With DFT (PBEsol), we obtain for Zr3Cu4Ge2 in P-62m (uniaxially strained by +2% along [1-100]) an average strain perpendicular to the loading direction of -0.594 %.